First-principles data

According to PET-OMat-S (machine-learned potential), ordered LiTa₀.₅Nb₀.₅O₃ (P4/m) has a bulk modulus B0 of 145 GPa.
According to AM05, InAl2AsSb2 (P3m1) has a formation enthalpy of -0.11 eV per atom.
According to PBE, VRuSi (F-43m) (remark: doubtful: it includes the strain energy of another functional's geometry) has a formation enthalpy of -0.23 eV per atom.
At the LDA level, Mo₃Mn₃IrPd (Pm) shows a formation enthalpy of 0.00 eV per atom.